Computed values

According to HSE06, a Re-for-Al substitution in sapphire (aluminium oxide) (charge -1, spin 1/2, about C1 symmetry, nucleus: O with 3 Al at 1.79 to 1.94 Å and 1 Re at 2.08 Å, 2.08 Å from the atom with the most spin) has a ¹⁷O A_iso of 2.60 MHz, an anisotropic part b of the ¹⁷O hyperfine interaction (A∥ = a_iso + 2b) of -5.44 MHz, an e²qQ/h for ¹⁷O of 2.54 MHz, a η_Q of 0.60, a Voronoi atomic spin population ρ of 0.049 electrons and a p-projected spin magnetization within the atom's PAW sphere of 0.013 electrons.
At the RPBE on rescaled r²SCAN geometries level, the V_N–O complex in Ti₂AlN in P6₃/mmc, No. 194 (O next to 6 Ti, including the vacancy's formation, O taken from O2 gas, removed N referred to the pure element) (remark: not checked against measurements) shows a solution energy without ZPE correction of -1.16 eV and an energy of solution corrected for zero-point vibrations using r2SCAN frequencies of -1.12 eV.
At the r²SCAN ΔSCF on r²SCAN+rVV10 geometries level, a C atom (bonded to 3 H and N; C-N 1.45 Å) of intact adsorbed AlH3(NMe3) on O-covered Ir(111) (0.25 ML, fcc sites, 2×2) (coverage 0.98 per nm²) (remark: not checked against measurements; at best metastable, as a reacted form is lower) shows a core-level C 1s binding-energy shift (relative to C bonded to 3 H and N in gaseous AlH3(NMe3), after adding the adsorbate-free surface's work function) of -2.10 eV, an initial-state part of the C 1s shift (relative to C bonded to 3 H and N in gaseous AlH3(NMe3), after adding the adsorbate-free surface's work function) of 0.62 eV and a final-state (screening) part of the C 1s shift (relative to C bonded to 3 H and N in gaseous AlH3(NMe3), after adding the adsorbate-free surface's work function) of -2.72 eV.
According to PBEsol, V/Li co-substituted anatase TiO₂ with 3 V and 1 Li on the Ti sublattice per 16 f.u. (lowest arrangement found, stress-free, space group P1, the ideal anatase cell's axes a ≤ b) (remark: not checked against measurements) has a lattice constant a of 3.762 Å, a lattice constant b of 3.783 Å, a length of lattice vector c of 9.436 Å, a V_f.u. of 33.58 Å3 and a greatest deviation of any interaxial angle from 90° of 0.5 deg.
At the LAK on r²SCAN geometries level, an In atom (bonded to 6 O; 3.57 Å from the defect) at interstitial H (charge -1; as H on metal; nearest metals In at 1.9 Å, In at 2.0 Å, Zn at 2.5 Å, Zn at 2.8 Å and In at 3.0 Å) in In-Zn-O in the amorphous phase (In:Zn at. ratio 2:1) (remark: such values missed their lab check, which had only other elements; a learned potential made the glass; usually not the lowest form at this charge) shows a ¹¹⁵In NQCC (C_Q) of 156 MHz.
According to PBEsol at r²SCAN's lattice, N on O's site next to Ti on Zr's site in monoclinic ZrO2 in P21/c (charge +4, at a 3-fold site of O, C1 symmetry, local vibrational mode: the highest of 2, mainly a stretch of O-N) (remark: its lab check passed, but had no case like this) has a harmonic vibrational wavenumber of 1128 cm⁻¹.
At the r²SCAN+rVV10//rev-vdW-DF2 level, the reaction Ti(N(CH3)2)2Cl2* → Ti(N(CH3)2)2Cl* + Cl* on Al-terminated Al3Ti(110) precovered with 8.6 C per nm² (1.4 nm² cell) (remark: the same calculation in rev-vdW-DF2 missed its lab check on clean surfaces' barriers; the surface itself rearranges; the layer rearranges into a higher form than its reference, and a lower one may exist; an adsorbed state may be short-lived; the layer rearranges into a lower form than its reference; the layer has a lower arrangement that the search missed; the barrier may be too high, as the path starts above the reactants' lowest state; counts from the reactant's rearranged layer; may include a further rebuilding of the surface; the barrier may be too low, as DFT didn't follow the whole path) shows a reverse activation barrier from the separately adsorbed products of 1.56 eV.
At the r²SCAN level, tetragonal P42/nmc HfO₂ with Gd substituting 6.25% of the cation sites and charge-compensating vacancies on 1.56% of the O sites (clamped to the polar phase's (001) plane at +1% biaxial strain, in its own lowest orientation, one quasi-random Hf30Gd2O63 cell) (remark: the same calculation in r2SCAN+rVV10 missed its lab check; the tetragonal cell is distorted, and is tetragonal only on average) shows an energy relative to the polar orthorhombic Pca2_1 film of 4.9 meV per formula unit.
According to r²SCAN+rVV10, the band of the antisymmetric Ru-O stretch of O bonded to three Ru and Ti (one mode per cell) at the reacting site after the step TiCl4 → TiCl3* + Cl* on ruthenium(0001) carrying a quarter monolayer of oxygen in hcp hollows, (2×2) (1.0 nm² cell) (remark: not checked against measurements; the product may have lower forms) has an integrated IR absorption intensity per cell, polarised along the surface normal of 0.2 km/mol.
At the transition-state theory with Eckart tunneling on PW6B95-D3(BJ)//ωB97X-D3(BJ) level, the gas-phase abstraction Ni(tmeda)Cl₂ + Cl → Ni(CH₃N(CH₂)CH₂CH₂N(CH₃)CH₃)Cl₂ + HCl (tmeda: tetramethylethylenediamine) (remark: not checked against measurements; spin-contaminated; part of the path wasn't followed, so the barrier may be higher; a lower saddle may exist) shows a log10 of the bimolecular rate constant in cm³/(molecule·s) at 100 °C (high-pressure limit) of -19.2, a log10 of the bimolecular rate constant in cm³/(molecule·s) at 200 °C (high-pressure limit) of -17.9, a log10 of the bimolecular rate constant in cm³/(molecule·s) at 300 °C (high-pressure limit) of -17.0 and a log10 of the bimolecular rate constant in cm³/(molecule·s) at 400 °C (high-pressure limit) of -16.4.
According to HSE06, a defect pair of a missing Si atom and a Ti-for-Hf substitution in hafnon (hafnium orthosilicate) (charge -3, spin 1/2, about Cs symmetry, nucleus: O with 2 Hf at 1.92 to 1.97 Å, 2.6 Å from the atom with the most spin) has a ¹⁷O A-tensor eigenvalue of smallest magnitude of -4.76 MHz, a ¹⁷O A-tensor eigenvalue of intermediate magnitude of -5.10 MHz, a ¹⁷O HFC principal value A_ii (greatest in magnitude) of -14.9 MHz and an A_iso^core(¹⁷O) of 2.33 MHz.
According to HISS, V_Ga near the Al₂SiO₅/GaN(0001) interface (3.5 Å into the GaN from interface 1, the Ga face, (0001), of GaN against Al2SiO5, at a site bonded to 4 N) (remark: one site in one model; the defect moves or rebonds away from this site; includes a wider rearrangement of the stack; not converged with the cell's size; the same calculation in HSE06 missed its lab check) has an effective correlation energy U_eff at charge state +2 of 0.64 eV and an effective correlation energy U_eff at charge state +1 of 0.10 eV.
At the r²SCAN+rVV10 level, one Zr adatom at the A step of Os(0001), the step with a square microfacet shows an adatom energy at the step bottom relative to the terrace of -1.426 eV.
At the r²SCAN level, H at an interstitial site in GaP (gallium(III) phosphide) (net spin 0 μB at charge +1 and 1 μB at charge 0, in a metastable form at charge +1) (remark: one charge is never the lowest (negative U); such barriers missed their lab check, and real ones can be far lower) shows a Marcus-theory energy barrier to electron capture, initial charge +1 of 0.29 eV, a classical activation energy for hole capture at charge 0, from the CC diagram of 0.31 eV and a non-radiative hole-capture barrier by Marcus theory, starting from charge state 0 of 0.18 eV.
At the B3LYP-D4/C-PCM level, cleavage of the Si–O bond of a Si(OH)₂-O unit in the ring cluster Si(OH)₂O(SiH₂O)₄ (modelling SiO₂) by H₃PO₄ in the presence of H₃O⁺ in aqueous solution (3 further explicit waters, etchant at 1 mol/L, its parts already together, associative path) (remark: this method missed its lab check) shows an increase in Gibbs energy at 25 °C across the pair of points setting the barrier in ωB97M-V of 55.6 kJ mol⁻¹.
At the harmonic transition-state theory on optB88-vdW//rev-vdW-DF2 level, Si₂Cl₆* → SiCl₂SiCl₃* + Cl* on Ni/Si-terminated NiSi(111) with 6.9 preadsorbed CO per nm² (1.16 nm² cell) (remark: the same calculation in rev-vdW-DF2 missed its lab check on clean surfaces' barriers; the surface itself rearranges; the barrier may be too low, as DFT didn't follow the whole path; may be too fast, as any rise to the separated fragments isn't counted) shows a log10 of the forward rate constant in s⁻¹ at 200 °C of -3.6, a log10 of the forward rate constant in s⁻¹ at 300 °C of -0.7, a log10 of the forward rate constant in s⁻¹ at 400 °C of 1.3 and a log10(s_r) at 300 °C, with s_r the reactive sticking coefficient without blocking by the layer of -11.0.
According to HSE06-D3(BJ)//r²SCAN+rVV10 with a ωB97M-V cluster correction, the etch step (*O)SiF3 + HCl(g) → *OH + SiClF3(g) (HCl breaking the last Si-O back bond; once the site has reacted with 2 HF) on amorphous SiO₂ surface bearing 1.4 free OH groups per square nanometer (at the Si that starts bonded to F at 1.56, F at 1.57, F at 1.58 and O at 1.59 Å, whose 1.59 Å bond breaks, 1.45 nm² cell) (remark: r2SCAN+rVV10 missed its lab check on barriers; one patch of a glass that a learned potential made; one site of one small amorphous model; the surface is metastable, as it has a lower form) has a reaction barrier measured from the adsorbed initial state of 1.39 eV, a TS energy relative to isolated reactants of 1.01 eV, a reverse activation energy relative to the adsorbed products of 0.91 eV and an overall activation energy (maximum energy rise from any state to any later state, desorption included) of 1.39 eV.
According to r²SCAN, a Zn atom (neighbours O at 1.97, 2.00 and 2.00 Å; H at 1.67 Å; nearest metal Zn at 3.02 Å; 1.67 Å from the defect) at an O vacancy holding two H (charge 0; as two H on metals; the missing O was bonded to 2 In and 2 Zn; nearest metals In at 2.0 Å, Zn at 2.1 Å, Zn at 2.2 Å, In at 2.9 Å and Ga at 3.1 Å) in amorphous oxide with a metal composition of In:Ga:Zn = 1:1:4 (remark: not checked against measurements; a learned potential made the glass; with the core hole its sign may differ) has a ΔE_B(Zn 1s, initial state) with respect to the pristine-film Zn average of 0.61 eV and an initial-state Zn 1s core-level binding energy shift relative to the same atom in the defect-free structure of 0.28 eV.
At the r²SCAN level, an O atom (bonded to 1 In and 2 Ga; 3.00 Å from the defect) at interstitial H (charge +1; as a hydroxyl; nearest metals Ga at 2.3 Å, Ga at 2.4 Å, In at 2.5 Å, Ga at 3.0 Å and In at 3.0 Å) in In-Ga-O in the amorphous phase (In:Ga at. ratio 1:2) (remark: such values missed their lab check; a learned potential made the glass) shows a ¹⁷O NMR quadrupolar coupling parameter C_Q of 4.98 MHz and an asymmetry parameter η of the electric field gradient tensor of 0.52.
According to rev-vdW-DF2, an ordered monolayer of the alcohol C12H26O (R-OH → RO* + ½ H2, R = dodecyl) on bare (111)-oriented aluminum surface (3.63 molecules per nm², 1 per cell) has a number of gauche dihedrals in the tail chains of 0 per cell, an avg. no. of bonds to substrate of 2 per molecule and an avg. bond length, adsorbate O to substrate Al of 1.95 Å.
At the PBEsol ΔSCF on r²SCAN geometries level, a Sn-for-Cd substitution in CdTe (cadmium telluride) (charge +2, atom: Cd with 4 Te at 2.81 to 2.96 Å, 4.7 Å from the defect) (remark: such values missed their lab check, which had only other elements) shows a Cd 3d XPS chemical shift relative to the defect-free host of 0.53 eV.
At the r²SCAN level, a defect pair of a N self-interstitial and a Sc-for-Ga substitution in GaN (gallium(III) nitride) (in its lowest form at each charge) (remark: not checked against measurements) shows an E(0/1−) - E_VBM of 1.86 eV, a linear pressure coefficient of ε(0/-1) − E_VBM of 3 meV/GPa and a d[E_C − ε(0/-1)]/dP of 33 meV/GPa.
At the B3LYP-D4/C-PCM level, intermediate, oxidation of Si-Si in SiH₂(SiH₃)-SiH₃ by H₂O₂ (aq), cluster model of Si (2 further explicit waters, etchant at 1 mol/L, multistep oxidation; at this point: with the bond whole) shows a Si-Si bond distance (bond to the leaving group) of 2.355 Å.
According to DD-RSH-CAM, Ag at an interstitial site in ordered inverse spinel zinc orthostannate in P4₁22, No. 91 (remark: a lower state may be missing; this method missed its lab check on levels) has a zero-phonon energy for electron capture at a centre of charge +2 of 3.01 eV, a lattice relaxation energy for electron capture by the +2 charge state of 1.17 eV, a PL band maximum ħω_max for radiative capture of a CBM electron in charge state +2 of 1.84 eV and a spectral width of the emission at T = 300 K (e⁻ capture, initial q = +2) of 0.70 eV.
According to HSE06 on r²SCAN+rVV10 geometries, La-doped polar orthorhombic Hf₀.₅Zr₀.₅O₂ (Pca2₁) with La on 12.5% of cation sites and charge-compensating vacancies on 3.12% of O sites (clamped to the polar phase's (001) plane at 0% biaxial strain, in its own lowest orientation, one quasi-random Hf14Zr14La4O62 cell) (remark: not checked against measurements) has a HOMO offset relative to the polar Pca2_1 film, with levels aligned at the anions of 0.00 eV and a ΔE_C relative to the polar Pca21 film (aligned at the anions) of 0.00 eV.
At the r²SCAN level, an extra Ta atom in organosilicate glass (SiCOH) with CH2 as a quarter of its bridges (charge 0, mean over cells) (remark: the glass is a bond-switching model) shows an atoms-in-molecules charge of Ta at the migration TS of 1.35 e, a N↑ − N↓ at the saddle point of migration of 1 μB, a d_min(Ta–X), X = any atom, migration saddle point of 1.87 Å and a network deformation energy of the glass in the activated state of the diffusion hop of 7.19 eV.
According to harmonic transition-state theory on optB88-vdW//rev-vdW-DF2, the reaction Si2Cl6* → 2 SiCl3* on Si-terminated C54-TiSi2(111) precovered with 8.8 Si per nm² (1.36 nm² cell) (remark: the same calculation in rev-vdW-DF2 missed its lab check on clean surfaces' barriers; DFT didn't follow the whole path) has a log10 of the forward rate constant in s⁻¹ at 200 °C of 1.9, a log10 of the forward rate constant in s⁻¹ at 300 °C of 3.8, a log10 of the forward rate constant in s⁻¹ at 400 °C of 5.2, a log₁₀(k_−1/s⁻¹), reverse step, per site with θ = 1 for each reacting adsorbate, T = 300 °C of -4.9 and a log10 of the reactive sticking coefficient at 300 °C of -7.4.
At the r²SCAN level, an O atom (bonded to 1 In and 3 Zn at 1.94 to 2.11 Å) in In-Zn-O in the amorphous phase (In:Zn at. ratio 1:3) (defect-free, quenched sample 5) (remark: such values missed their lab check; a learned potential made the glass) shows a ¹⁷O NMR quadrupolar coupling parameter C_Q of 0.65 MHz and an asymmetry parameter η of the electric field gradient tensor of 0.65.
At the RPBE//rev-vdW-DF2 level, the reaction Sc(MeCp)* → Sc(cyclo[C(CH2)CHCHCHCH])* + H* on Sc/Si-terminated ScSi(010) (axes c < a < b) (remark: this method puts whole depositions too far uphill) shows a ΔE of reaction with adsorbates at infinite separation of -0.25 eV.
According to RPBE, V_O near the a-ZrO₂/a-Al₂O₃ interface (1.9 Å into the amorphous Al2O3 from interface 1, total charge 0, reaction: the O vacancy + H2 → 2 H on its cations) (remark: one path at one site in one model; not checked against measurements) has an energy barrier from the initial state to the transition state of 1.23 eV, a reverse barrier of 2.25 eV and a reaction energy ΔE_r (E_FS − E_IS) of -1.02 eV.
At the r²SCAN+rVV10//rev-vdW-DF2 level, the reaction Rh(CH2CHCHCH2)(Cp)* → Rh(CH2CHCCH2)(Cp)* + H* on Rh(111) precovered with 5.7 NH per nm² (1.57 nm² cell) (remark: the same calculation in rev-vdW-DF2 missed its lab check on clean surfaces' barriers; an adsorbate's ring lies on the surface, and has nearly left its metal; an adsorbed state may be short-lived; the slab's lower magnetic state isn't used) shows an activation barrier relative to the adsorbed reactant of 1.23 eV.
According to r²SCAN on HSE06 geometries, a defect pair of a S-for-O substitution and a C-for-O substitution in monoclinic hafnium dioxide in P2₁/c, No. 14 (charge +1, spin 1/2, on the O site with 3 Hf at a mean 2.08 Å and the O site with 3 Hf at a mean 2.08 Å, about C1 symmetry, nucleus: O with 3 Hf at 2.04 to 2.14 Å, 2.77 Å from the atom with the most spin) has an e²qQ/h for ¹⁷O of 0.66 MHz and a Voronoi atomic spin population ρ of 0.023 electrons.